DFT results

Q: What does ωB97X-D3(BJ) give for gaseous InH(OH)⁻ (singlet, anion of: hydrido(hydroxo)indium)?
A: The zero-point vibrational energy is 0.442 eV.

Task: estimate the ωB97X-D3(BJ) result for gaseous HCOOMe⁻ (doublet, in loosely held pieces, anion of: methyl formate) (remark: the ion is at best metastable).
Answer: zero-point vibrational energy 1.408 eV, lowest harmonic vibrational frequency 34 1/cm and ω_max (harmonic) 3268 1/cm

Task: estimate the ωB97X-D3(BJ) result for gaseous VF4⁺ (singlet, cation of: vanadium tetrafluoride).
Answer: zero-point vibrational energy 0.306 eV, lowest harmonic vibrational frequency 230 1/cm and ω_max (harmonic) 954 1/cm

Task: estimate the ωB97X-D3(BJ) result for gaseous NiF (name: nickel monofluoride).
Answer: zero-point vibrational energy 0.037 eV and harmonic wave number ν̃_harm 599 1/cm

Q: What does ωB97X-D3(BJ) give for gaseous RhH2F⁻ (doublet, anion of: fluorodihydridorhodium)?
A: The zero-point vibrational energy is 0.365 eV.

Task: estimate the ωB97X-D3(BJ) result for gaseous TaCl4(NHtBu)⁺ (doublet, cation of: (tert-butylamido)tetrachlorotantalum) (remark: the ion is at best metastable).
Answer: zero-point vibrational energy 3.908 eV

Task: estimate the ωB97X-D3(BJ) result for gaseous IrO2(OH)2 (name: dihydroxodioxoiridium).
Answer: zero-point vibrational energy 0.949 eV, lowest harmonic vibrational frequency 111 1/cm and ω_max (harmonic) 3847 1/cm

Task: estimate the ωB97X-D3(BJ) result for gaseous RhH⁻ (doublet, anion of: rhodium monohydride).
Answer: zero-point vibrational energy 0.116 eV and harmonic wave number ν̃_harm 1873 1/cm

Task: estimate the ωB97X-D3(BJ) result for gaseous CaI2 (name: calcium diiodide).
Answer: zero-point vibrational energy 0.034 eV

Task: estimate the ωB97X-D3(BJ) result for gaseous GaMe3(SMe2)⁺ (doublet, cation of: (dimethyl sulfide)trimethylgallium).
Answer: zero-point vibrational energy 5.014 eV

Q: What does ωB97X-D3(BJ) give for gaseous HfCl(OMe)3⁻ (doublet, anion of: chlorotrimethoxohafnium) (remark: the ion is at best metastable)?
A: The zero-point vibrational energy is 3.379 eV.

Task: estimate the ωB97X-D3(BJ) result for gaseous TeOBr2⁺ (doublet, cation of: dibromooxotellurium).
Answer: zero-point vibrational energy 0.101 eV

Task: estimate the ωB97X-D3(BJ) result for gaseous Ir(PF3)4⁻ (singlet, anion of: tetrakis(trifluorophosphine)iridium).
Answer: zero-point vibrational energy 1.147 eV

Q: What does ωB97X-D3(BJ) give for gaseous TaCl2I⁻ (quartet, anion of: dichloroiodotantalum)?
A: The zero-point vibrational energy is 0.062 eV.

Q: What does ωB97X-D3(BJ) give for gaseous WOS⁻ (quartet, anion of: oxosulfidotungsten)?
A: The zero-point vibrational energy is 0.099 eV.

Task: estimate the ωB97X-D3(BJ) result for gaseous LaCl2Br (name: bromodichlorolanthanum).
Answer: zero-point vibrational energy 0.066 eV

Task: estimate the ωB97X-D3(BJ) result for gaseous SnH⁻ (triplet, anion of: tin monohydride).
Answer: zero-point vibrational energy 0.098 eV and harmonic wave number ν̃_harm 1573 1/cm

Q: What does ωB97X-D3(BJ) give for gaseous FeCpMe(CO)⁺ (quartet, cation of: carbonyl(cyclopentadienyl)(methyl)iron) (remark: a ground state's spin is unsure)?
A: The zero-point vibrational energy is 3.480 eV.

Task: estimate the ωB97X-D3(BJ) result for gaseous SiMe2(CF3)⁺ (singlet, cation of: dimethyl(trifluoromethyl)silicon).
Answer: zero-point vibrational energy 2.381 eV

Task: estimate the ωB97X-D3(BJ) result for gaseous P(NMe2)⁺ (doublet, cation of: (dimethylamido)phosphorus).
Answer: zero-point vibrational energy 2.283 eV

Q: What does ωB97X-D3(BJ) give for gaseous ZnMe2(NMe3) (name: dimethyl(trimethylamine)zinc)?
A: The zero-point vibrational energy is 5.283 eV.

Task: estimate the ωB97X-D3(BJ) result for gaseous SbMe2(NCO)⁺ (doublet, cation of: (isocyanato)dimethylantimony).
Answer: zero-point vibrational energy 2.357 eV

Task: estimate the ωB97X-D3(BJ) result for gaseous NbI2 (name: niobium diiodide).
Answer: zero-point vibrational energy 0.030 eV

Q: What does ωB97X-D3(BJ) give for gaseous Mn(CO)3⁺ (quintet, cation of: tricarbonylmanganese)?
A: The zero-point vibrational energy is 0.593 eV, the lowest harmonic vibrational frequency is 31 1/cm and the ω_max (harmonic) is 2307 1/cm.

Task: estimate the ωB97X-D3(BJ) result for gaseous B(O)Me⁺ (doublet, cation of: methyloxoboron).
Answer: zero-point vibrational energy 1.071 eV, lowest harmonic vibrational frequency 223 1/cm and ω_max (harmonic) 3080 1/cm

Task: estimate the ωB97X-D3(BJ) result for gaseous Si(CF3)F (name: fluoro(trifluoromethyl)silicon).
Answer: zero-point vibrational energy 0.442 eV, lowest harmonic vibrational frequency 23 1/cm and ω_max (harmonic) 1233 1/cm

Task: estimate the ωB97X-D3(BJ) result for gaseous OsMe⁻ (triplet, anion of: methylosmium) (remark: a ground state's spin is unsure).
Answer: zero-point vibrational energy 0.910 eV, lowest harmonic vibrational frequency 558 1/cm and ω_max (harmonic) 2961 1/cm

Q: What does ωB97X-D3(BJ) give for gaseous TeH(iPr) (name: hydrido(isopropyl)tellurium)?
A: The zero-point vibrational energy is 2.751 eV.

Q: What does ωB97X-D3(BJ) give for gaseous TeHEt⁺ (doublet, cation of: ethylhydridotellurium)?
A: The zero-point vibrational energy is 1.969 eV.

Q: What does ωB97X-D3(BJ) give for gaseous Ir(CO)3⁺ (singlet, cation of: tricarbonyliridium)?
A: The zero-point vibrational energy is 0.695 eV, the lowest harmonic vibrational frequency is 60 1/cm and the ω_max (harmonic) is 2334 1/cm.

Q: What does ωB97X-D3(BJ) give for gaseous FeCpMe(CO) (name: carbonyl(cyclopentadienyl)(methyl)iron)?
A: The zero-point vibrational energy is 3.511 eV.

Q: What does ωB97X-D3(BJ) give for gaseous Ru(CO)2(CNMe) (name: dicarbonyl(methyl isocyanide)ruthenium)?
A: The zero-point vibrational energy is 1.754 eV.